First-principles data

## hexagonal CaSb in P6̄2m, 121Sb Mössbauer resonance
r2SCAN+rVV10 results
site-averaged isomer shift δIS (rel. to InSb): 0.36 mm/s